Calculated properties

CaIn3 (space group #221) / PBEsol+D3(BJ) (remark: doubtful) / ⟨vF⟩ 9.590 10⁵ m/s
MoRu (space group #51), at the lattice parameters of MoPt / LDA (remark: doubtful) / ⟨vF⟩ 3.606 10⁵ m/s